According to HSE06, the (V_{N} + Ge_{Si}) complex in beta-Si3N4 (on N bonded to 3 Si at 1.73 Å on average, magnetization 1 μB per cell at charge 0 and 0 μB per cell at charge -1, not the lowest-energy form at charge -1) has a mass-weighted lattice relaxation ΔQ between the 0 and -1 charge states of 2.45 amu^½ Å and a largest atomic displacement between the 0 and -1 charge states of 0.24 Å.

At the HSE06 level, the point defect Se_{O} in monoclinic HfO2 (on O bonded to 3 Hf at 2.08 Å on average, magnetization 0 μB per cell at charge +4 and 1 μB per cell at charge +3, not the lowest-energy form at charge +4) (remark: it has rearranged away from the named sites; one charge is never the lowest (negative U)) shows a mass-weighted lattice relaxation ΔQ between the +4 and +3 charge states of 4.69 amu^½ Å and a largest atomic displacement between the +4 and +3 charge states of 0.48 Å.

At the DD-r2SCAN level, the point defect V_{Ge} in diamond-cubic Ge (spin-polarized, total moment 0 μB at charge state 0 and 1 μB at charge state -1) (remark: the spin is unsure; depends on the cell's size) shows a mass-weighted lattice relaxation ΔQ between the 0 and -1 charge states of 2.30 amu^½ Å and a largest atomic displacement between the 0 and -1 charge states of 0.09 Å.

According to HSE06, the point defect As_{O} in low quartz (SiO2) (spin-polarized, total moment 1 μB at charge state +2 and 0 μB at charge state +1, not the lowest-energy structure but a metastable one at charge state +2) (remark: the spin is unsure; a lower state was found) has a mass-weighted lattice relaxation ΔQ between the +2 and +1 charge states of 7.10 amu^½ Å and a largest atomic displacement between the +2 and +1 charge states of 0.53 Å.

At the r2SCAN level, the point defect Ge_{N} in wurtzite GaN (spin-polarized, total moment 2 μB at charge state +3 and 3 μB at charge state +2) (remark: one charge is never the lowest (negative U); the same atoms are lower as another defect; the spin is unsure; one charge would lose its carrier to a band) shows a mass-weighted lattice relaxation ΔQ between the +3 and +2 charge states of 7.94 amu^½ Å and a largest atomic displacement between the +3 and +2 charge states of 0.66 Å.

According to HSE06, the point defect Ca_{Zr} in monoclinic ZrO2 (P21/c, monoclinic) (spin-polarized, total moment 0 μB at charge state 0 and 1 μB at charge state -1) (remark: one charge is never the lowest (negative U)) has a mass-weighted lattice relaxation ΔQ between the 0 and -1 charge states of 6.96 amu^½ Å and a largest atomic displacement between the 0 and -1 charge states of 1.40 Å.

According to DD-r2SCAN, Re on Ga's site in InGaZnO4 (P2/m) (with its cations ordered, net spin 0 μB at charge +4 and 1 μB at charge +3) (remark: an unsure charge correction) has a mass-weighted lattice relaxation ΔQ between the +4 and +3 charge states of 4.77 amu^½ Å and a largest atomic displacement between the +4 and +3 charge states of 0.42 Å.

At the DD-r2SCAN level, interstitial N in diamond cubic Si (Fd-3m) (net spin 1 μB at charge 0 and 0 μB at charge -1, in a metastable form at charge 0) shows a mass-weighted lattice relaxation ΔQ between the 0 and -1 charge states of 1.80 amu^½ Å and a largest atomic displacement between the 0 and -1 charge states of 0.33 Å.

At the r2SCAN level, interstitial Mo in 4H-SiC (P63mc) (net spin 3 μB at charge +3 and 2 μB at charge +2) (remark: the spin is unsure) shows a mass-weighted lattice relaxation ΔQ between the +3 and +2 charge states of 0.92 amu^½ Å and a largest atomic displacement between the +3 and +2 charge states of 0.07 Å.

According to HSE06, an O vacancy near the interface of amorphous SiO2 on amorphous InGaZnO4 (model 2) (3.4 Å into the amorphous InGaZnO4 from interface 2, at a site bonded to 1 Ga + 1 In + 1 Zn) (remark: one site in one model; the glass itself may hold the carrier; includes a wider rearrangement of the stack; a lower structure may be missing; this method missed its lab check; includes rebonding) has a 1D configuration coordinate offset ΔQ, charge states +2/0 of 19.4 amu^½ Å.

According to r2SCAN, the point defect As_{O} in monoclinic Ga2O3 (3-coordinate O site, mean O–Ga bond length 1.91 Å, spin-only moments 1 μB (charge 0) and 0 μB (charge -1)) (remark: one charge is never the lowest (negative U)) has a mass-weighted lattice relaxation ΔQ between the 0 and -1 charge states of 3.34 amu^½ Å and a largest atomic displacement between the 0 and -1 charge states of 0.22 Å.

According to r2SCAN, the point defect P_{Si} in HfSiO4 (I41/amd, tetragonal) (spin-polarized, total moment 0 μB at charge state +1 and 1 μB at charge state 0) (remark: one charge is never the lowest (negative U)) has a mass-weighted lattice relaxation ΔQ between the +1 and 0 charge states of 3.53 amu^½ Å and a largest atomic displacement between the +1 and 0 charge states of 0.38 Å.